Calculated properties

Si-site Ni in Sc3SiC in Pm-3m, cubic (1 in 7) was studied in r2SCAN+rVV10 (remark: doubtful: it includes the strain energy of another functional's geometry), where its energy of substitution equals 1.68 eV.

Within r2SCAN+SOC, Si-site Bi (site 3 of 5) in 15R-silicon carbide in R3m, rhombohedral (1 in 20) is found to have an energy of substitution of 7.12 eV.

Within SevenNet-l3i5 (machine-learned potential), Fe substituting for Ru (4-fold site) in MgRu6As4 in P-6m2 (1 in 18) is found to have an energy of substitution of 0.11 eV.

Within r2SCAN meta-GGA, Zn-site Li in Mg6ZnAl in C2/m, monoclinic (1 in 4) is found to have an energy of substitution of -0.08 eV.

Mg-site Ir in chalcopyrite magnesium silicon phosphide (1 in 10) was studied in HSE06 hybrid DFT (remark: doubtful: it includes the strain energy of another functional's geometry), where its energy of substitution equals 2.00 eV.

In-site Cd (site 1 of 2) in Zr5AgIn4 in P4/mmm, tetragonal (1 in 16) was studied in DFT (PBEsol), where its energy of substitution equals 0.38 eV.

Te substituting for P in Ta4CoP in I422 (1 in 4) was studied in DFT-LDA (remark: doubtful: it includes the strain energy of another functional's geometry), where its energy of substitution equals 3.52 eV.

Within HSE06 hybrid DFT, Cd-site Bi in chalcopyrite cadmium germanium arsenide in I-42d, tetragonal (1 in 8) (remark: doubtful: it includes the strain energy of another functional's geometry) is found to have an energy of substitution of 2.23 eV.

Fe substituting for Zn (site 2 of 3) in HgZn3Se2Te2 in R3m (1 in 12) was studied in HSE06 hybrid DFT (remark: doubtful: it includes the strain energy of another functional's geometry), where its energy of substitution equals 0.76 eV.

Within r2SCAN meta-GGA, Ta-site Ti (site 1 of 2) in TaRh in Pmma, orthorhombic (1 in 12) is found to have an energy of substitution of -0.45 eV.

Rh-site Pd in CrRh in P4/mmm, tetragonal (1 in 16) was studied in MS-PBEl, where its energy of substitution equals 0.39 eV.

Bi substituting for Ni in NiAl2O4 in I41/amd (1 in 4) was studied in DFT (PBEsol), where its energy of substitution equals 0.68 eV.

Within HSE06 hybrid DFT, Al-site Sb in B2 IrAl (1 in 16) is found to have an energy of substitution of 5.05 eV.

Within HSE06 hybrid DFT, Cu-site As in La2Cu2O5 in Pbam, orthorhombic (1 in 8) (remark: doubtful: the cells may differ in a second way, such as a distortion that only some of them made, so their differences needn't come from the stated change) is found to have an energy of substitution of -1.96 eV.

Within DFT (PBEsol), Cd-site Zn in Pb2CdSn3S6 in P-1, triclinic (1 in 4) is found to have an energy of substitution of 0.10 eV.

Pt-site Cu (site 1 of 2) in Ba6Pt2PdAu in R3, rhombohedral (1 in 6) was studied in r2SCAN meta-GGA, where its energy of substitution equals 2.07 eV.

Cd substituting for In (9-fold site) in AgIn5 in I4/mcm (1 in 20) was studied in DFT-LDA (remark: doubtful: it includes the strain energy of another functional's geometry), where its energy of substitution equals -0.08 eV.

Within PET-MAD-S 1.6 (machine-learned potential), S-site P (4-fold site) in MgTa2S4 in Imm2, orthorhombic (1 in 20) is found to have an energy of substitution of 1.45 eV.

Within DFT (PBEsol), W-site Cr in hexagonal tungsten disilicide in P6222, hexagonal (1 in 9) is found to have an energy of substitution of -0.10 eV.

Te substituting for S (site 3 of 3) in Cd5ZnS5Se in R3 (1 in 10) was studied in DFT-LDA (remark: doubtful: it includes the strain energy of another functional's geometry), where its energy of substitution equals 1.00 eV.

Au-site Zn in AuCu4Sn3 in Pmm2, orthorhombic (1 in 4) was studied in PET-MAD-S 1.6 (machine-learned potential), where its energy of substitution equals -0.03 eV.

Within SevenNet-l3i5 (machine-learned potential), Ca-site Ba in CaZr2TeO8 in Cmmm, orthorhombic (1 in 4) is found to have an energy of substitution of 2.15 eV.

Ag substituting for Mg in MgZrSb2 in P-3m1 (1 in 9) was studied in r2SCAN meta-GGA, where its energy of substitution equals 1.14 eV.

Within r2SCAN+D3(BJ)-ATM, Se-site Bi in Mg2CdHgSe4 in I-42m, tetragonal (1 in 16) (remark: doubtful: it includes the strain energy of another functional's geometry) is found to have an energy of substitution of 3.02 eV.